gas-phase reaction [LuH3]2 → 2 LuH3 / CCSD(T)//PBE0-D3(BJ) (remark: not checked against measurements) / dissociation enthalpy at 298 K 260.8 kJ/mol
silver, vacancy-assisted diffusion of substitutional Cu on Ag sites, path: the lowest for long-range travel / DFT (PBEsol) (remark: a rival form or path lies close; this method missed its lab check) / energy barrier to migration with the cell volume changed hydrostatically by -1.5% 0.747 eV / energy barrier to migration with the cell volume changed hydrostatically by +1.5% 0.679 eV / diffusion barrier with -2% equibiaxial strain applied in the (111) plane (most favourable orientation) 0.739 eV / diffusion barrier with +2% equibiaxial strain applied in the (111) plane (most favourable orientation) 0.649 eV / activation energy for migration in the most favorable orientation, uniaxially stressed along [100] to -1% strain 0.695 eV / activation energy for migration in the most favorable orientation, uniaxially stressed along [100] to +1% strain 0.669 eV
amorphous SiO2 with a surface OH density of 4.1 nm⁻², band of the antisymmetric Si-O stretch of O bonded to two Si (one mode per cell) at the reacting site after the step O-H* + SiPh(OMe)3 → O-SiPh(OMe)2* + MeOH, cell area 1.5 nm² / r²SCAN+rVV10 (remark: such values missed their lab check in r2SCAN+rVV10; one small patch, and a learned potential made the glass; the product may have lower forms) / harmonic vibrational frequency 1027 1/cm / harmonic wavenumber after deuteration (H → D) 1031 1/cm
the gas-phase reaction [ZrI4]2 → 2 ZrI4 / CCSD(T)//PBE0-D3(BJ) (remark: not checked against measurements) / dissociation enthalpy at 298 K 43.0 kJ/mol
Si-O bond breaking by H3PO4(aq) in SiO2 modeled as a Si(OSiH3)(OH)2-OH cluster, microsolvated by 3 extra waters, 1 mol/L etchant, associative route / LC-ωPBE-D3(BJ)/SMD//B3LYP-D4 (remark: this method missed its lab check) / activation free energy at 25 °C (largest rise from the reactants or any earlier minimum) 54.8 kJ/mol / base-10 logarithm of the per-bond Eyring rate in s⁻¹ at 25 °C and an etchant concentration of 1 mol L⁻¹ 3.2
intermetallic Pt5Al3 (Pbam), r2SCAN-relaxed structure, c < a < b / r²SCAN + SOC / product of bulk resistivity and electron mean free path for current along a, with constant mean free path 27.3 ×10⁻¹⁶ Ω m² / product of bulk resistivity and electron mean free path for current along b, with constant mean free path 16.0 ×10⁻¹⁶ Ω m² / resistivity–mean free path product for transport along c, constant-λ approximation 22.4 ×10⁻¹⁶ Ω m² / ρ·λ (constant-MFP model, with ρ taken as 3/Tr σ) 20.9 ×10⁻¹⁶ Ω m²
O in place of one Ru atom 4.2 Å below the Ru/Si-terminated CsCl-type RuSi(110) surface, O relaxes off the site / rev-vdW-DF2 / O height above the topmost atoms of the clean surface -4.89 angstrom / Δr(O) relative to the lattice site 1.12 angstrom / O–Si nearest-neighbour distance 1.77 angstrom / O–Ru nearest-neighbour distance 2.17 angstrom / q_Bader(O) -1.50 e / maximum displacement of the host atoms 0.20 angstrom
reaction Ir(acac)(CO)2* → Ir(CH3C(O)CC(CH3)O)(CO)2* + H* on Ir(111) precovered with 2.5 acac per nm², 1.61 nm² cell, acac: acetylacetonate / RPBE//rev-vdW-DF2 (remark: the reactant is unbound in this method, so this means little) / intrinsic activation energy of the surface step, from the adsorbed reactant 2.23 eV
the gas-phase reaction SnCl3(NEt2) → SnCl3(NHEt) + C2H4 / CCSD(T)//PBE0-D3(BJ) (remark: not checked against measurements) / ΔH_298K for the reaction 77.1 kJ/mol
tungsten (Im-3m), vacancy-mediated jump of one Al solute atom into an adjacent vacant W site, 2.74 Å hop along (0.5, 0.5, 0.5) in fractional coordinates / RPBE + a wind-force scattering model (remark: the same calculation in r2SCAN missed its lab check; the calculated sign isn't robust; its sign is often wrong in transition metals) / electron-wind coefficient K = Z*_wind ρ for current along the jump (negative for a push along the electron flow) 28 μΩ-cm
ruthenium (P63/mmc), free-standing [2-1-10] nanowire (d = 0.44 nm), periodic cell containing 3 atoms / RPBE on rescaled r²SCAN geometries / DOS at E_F 1.25 states/(eV atom)
gas-phase oxidative addition CuCp + NH3 → CuH(NH2)Cp / transition-state theory with Eckart tunneling on CCSD(T)//ωB97X-D3(BJ) (remark: the same calculation in ωB97M-V missed its lab check on rates; a large T1 diagnostic; needs a change of spin, so may be far slower; may be far slower at low pressure; the pair may be trapped as a complex; a path in another spin may be far faster; its basis overbinds saddles with such heavy atoms, so the barrier is probably too low) / log10 k_HPL (triplet pathway, T = 100 °C, k in cm³/molecule/s) -44.0 / log10 k_HPL (triplet pathway, T = 200 °C, k in cm³/molecule/s) -37.2 / log10 k_HPL (triplet pathway, T = 300 °C, k in cm³/molecule/s) -32.7 / log10 k_HPL (triplet pathway, T = 400 °C, k in cm³/molecule/s) -29.4
lithium germanide Li7Ge2 (Cmmm), r2SCAN-relaxed structure, c < a < b / LAK / product of bulk resistivity and electron mean free path for current along a, with constant mean free path 62.8 ×10⁻¹⁶ Ω m² / product of bulk resistivity and electron mean free path for current along b, with constant mean free path 150 ×10⁻¹⁶ Ω m² / resistivity–mean free path product for transport along c, constant-λ approximation 26.2 ×10⁻¹⁶ Ω m² / ρ·λ (constant-MFP model, with ρ taken as 3/Tr σ) 49.4 ×10⁻¹⁶ Ω m²
copper (Fm-3m), W impurity on the (100) surface, W embedded in the topmost layer at the base of the step, replacing one Cu, W–W spacing 7.6 Å along the step, steps running along [011] between 11.4 Å terraces on non-reconstructed vicinal (9 -1 1) / DFT (PBEsol) / atomic magnetic moment of tungsten 0.0 μ_B
the transition state of the gas-phase reaction SiCl(CH3)3 + SiF(OSiH3)3 → SiF(CH3)3 + SiCl(OSiH3)3, singlet path; second reactant: a molecular model of a fluoride; surface modeled: silica / ωB97X-D3(BJ) / magnitude of the imaginary vibrational frequency 80 1/cm / Hirshfeld fragment charge (first reactant) 0.02 e
Pd on Au(111) in pseudomorphic registry / r²SCAN+rVV10 (remark: this method missed its lab check on wetting; this method wrongly makes the bulk metal magnetic) / incremental formation energy per atom of layer 1 vs. unstrained bulk metal (negative values indicate wetting) 0.25 eV / formation energy per atom of monolayer 2 relative to the unstrained bulk metal 0.13 eV / formation energy per atom of monolayer 3 relative to the unstrained bulk metal 0.02 eV / formation energy of the first monolayer per unit area, from the bulk metal and the bare substrate 0.54 J/m²
Nb2O5 (amorphous), one He atom, at the bottleneck of one simulation cell, within a ring of 7 Nb and 7 O, centered 1.98 Å from the nearest atom of the unperturbed glass, shortest contact He···O 2.12 Å / r²SCAN+rVV10 (remark: a learned potential made the glass) / distance covered in the barrier-crossing hop 4.5 angstrom / max net atomic shift over the hop (glass atoms only) 0.1 angstrom / single-jump E_a from the less stable side (coarser settings) 0.64 eV / energy barrier for that single jump from its lower-energy side at coarser settings 0.76 eV
gas-phase ion-pair formation e⁻ + HfCp2Cl → HfCpCl⁺ + Cp⁻ + e⁻ / r²SCAN-D4//ωB97X-D3(BJ) (remark: not checked against measurements) / minimum energy thermochemically required for the reaction at 0 K 9.24 eV
one gold atom on free-standing monolayer 1H-WSe2 with oxygen in place of one selenium of the upper face, landing site when arriving from above / r²SCAN+rVV10 / q_Bader(Au) -0.08 e / Hirshfeld moment on Au 0.60 μ_B / net spin moment 1 μ_B / r_min(Au–Se) 2.72 angstrom
short-circuited Ir(001)/KNbO3(001)/Ir(001) capacitor with a tetragonal P4mm film, 17 cation planes thick, ending in KO, fcc Ir strained to fit the film, abrupt single-domain model / r²SCAN+rVV10 (remark: not checked against measurements; carriers spilled into the film in r2SCAN+rVV10, so barriers and fields reflect a pinned band edge, not the interface) / zero-field polarization P_z of the local structure in the middle of the film 32.3 μC cm⁻² / electric displacement field at the center of the film 31.5 μC cm⁻²
low-density amorphous InGaZnO4 (4.75 g/cm³), In atom (bonded to 5 O; 3.96 Å from the defect) at interstitial H (charge -1; as H on metal; nearest metals Ga at 1.5 Å, Ga at 3.2 Å and In at 4.0 Å) / LAK on r²SCAN geometries (remark: such values missed their lab check, which had only other elements; a learned potential made the glass; usually not the lowest form at this charge) / ¹¹⁵In quadrupolar coupling constant C_Q -197 MHz
a-Al2O3 (7.2 OH/nm²), Si atom (in CH3Cl2Si; bonded to C and 2 Cl, and to O of the surface) of reacted SiMeCl3 (split into CH3Cl2Si (on O) and Cl (with no bond to the surface)), adsorbate coverage of 0.90 per nm² / HSE06 ΔSCF on r²SCAN+rVV10 geometries (remark: its lab check passed, but had no case like this; one small patch, and a learned potential made the glass; the surface is metastable, as it has a lower form; other products may be lower) / Si 2p3/2 BE (vs. E_vac of the adsorbate-free surface, one-point calibration to experiment) 107.68 eV
beta-silicon nitride, Cd on the Si site (Cd(Si)), N↑ − N↓ equivalent to 2 μB at q = 0 and 1 μB at q = -1 / HISS (remark: the spin is unsure; from an extrapolated curve; such barriers missed their lab check, and real ones can be far lower) / classical hole trapping barrier from configuration-coordinate potential energy curves, defect charge -1 before capture 0.05 eV
Sb-doped Ge (Fd-3m, 3.12 at.% substitutional Sb, 1.4×10²¹ cm⁻³), periodic dopants in the neutral charge state, undoped r2SCAN lattice vectors, spin-orbit effects omitted, bottom of the conduction band taken at L / TASK on r²SCAN geometries (remark: the same calculation in HSE06 missed its lab check) / Burstein–Moss shift ΔE_BM (undoped host, rigid bands, same electron concentration) 0.694 eV / m*_e,opt of the undoped host in the RBA at matched carrier density 0.194 m0 / unscreened intraband plasma energy ħω_p of the dopant-free host with the Fermi level rigidly shifted to the same electron density 3.11 eV